When Pd (space group Fm-3m) is calculated with DFT (LDA), the density of states within about 0.2 eV of the Fermi level is 2.202 states/eV per atom and the mean Fermi velocity is 2.909 10⁵ m/s. When K2WCl6 (space group Fm-3m) is calculated with DFT-PBE, the density of states within about 0.2 eV of the Fermi level is 1.239 states/eV per atom. We ran DFT-PBEsol on FeSi-type PtGa and found that its density of states within about 0.2 eV of the Fermi level is 0.224 states/eV per atom. When NbSnTe4 (space group P3m1) (+1.5% biaxial strain in the (0001) plane) is calculated with vdW-DF-cx, the density of states within about 0.2 eV of the Fermi level is 0.861 states/eV per atom. When Co2Pt2PdNi (space group C2/m) is calculated with DFT (LDA), the density of states within about 0.2 eV of the Fermi level is 1.162 states/eV per atom, the spin polarisation near the Fermi level is -55.45 % and the largest spin moment on one atom is 1.880 μB. When hcp Cu (space group P63/mmc) is calculated with WC, the density of states within about 0.2 eV of the Fermi level is 0.325 states/eV per atom and the mean Fermi velocity is 9.642 10⁵ m/s. We ran DFT-PBE on Cu2NF (space group P-4m2) (+3.6% [110] uniaxial strain) and found that its density of states within about 0.2 eV of the Fermi level is 0.341 states/eV per atom, its mean Fermi velocity is 3.390 10⁵ m/s, its energy relative to the unstrained cell is 1.430 meV/atom and its uniaxial stress, positive in tension is 1.149 GPa. We ran DFT-PBEsol on an isolated sheet of NbMoTe4 and found that its density of states within about 0.2 eV of the Fermi level is 0.358 states/eV per atom. When Ga2NP (space group P3m1) (external pressure of 10 GPa) is calculated with DFT-PBEsol, the density of states within about 0.2 eV of the Fermi level is 0.077 states/eV per atom. When Co2IrAg (space group Pmm2) is calculated with DFT-r2SCAN, the density of states within about 0.2 eV of the Fermi level is 0.653 states/eV per atom, the mean Fermi velocity is 3.458 10⁵ m/s, the spin polarisation near the Fermi level is -39.49 % and the largest spin moment on one atom is 2.049 μB. When Ti3Pb (space group P63/mmc) is calculated with optB88-vdW, the density of states within about 0.2 eV of the Fermi level is 1.200 states/eV per atom. We ran rev-vdW-DF2 on TiSSe (space group P-3m1) (external pressure of 2 GPa) and found that its density of states within about 0.2 eV of the Fermi level is 0.278 states/eV per atom, its shear modulus (Hill average) is 37.00 GPa, its Young's modulus (Hill average) is 90.72 GPa, its elastic constant C11 is 140.7 GPa, its elastic constant C12 is 32.13 GPa and its elastic constant C13 is 22.98 GPa. When LiNb2O5 (space group Cmmm) is calculated with DFT-PBE, the density of states within about 0.2 eV of the Fermi level is 0.206 states/eV per atom. We ran DFT (LDA) on ordered Zr0.5Hf0.5S2 (space group P-6m2) (lattice fixed to that of ZrMoS4) (remark: doubtful) and found that its density of states within about 0.2 eV of the Fermi level is 0.153 states/eV per atom. When TaNbCN (space group Pm) (+1.5% [100] uniaxial strain) is calculated with DFT-PBEsol, the density of states within about 0.2 eV of the Fermi level is 0.586 states/eV per atom, the energy relative to the unstrained cell is 0.986 meV/atom and the uniaxial stress, positive in tension is 1.491 GPa. When Al2Pb (space group P-3m1) is calculated with DFT (LDA), the density of states within about 0.2 eV of the Fermi level is 0.465 states/eV per atom and the mean Fermi velocity is 12.29 10⁵ m/s.